DFT results

crystal & symmetry & method & mean density of states in a window of roughly ±0.4 eV centred on EF [states/eV per atom] \\
\hline
Ba2PtZn2 & C2/m & HSE & 0.554 \\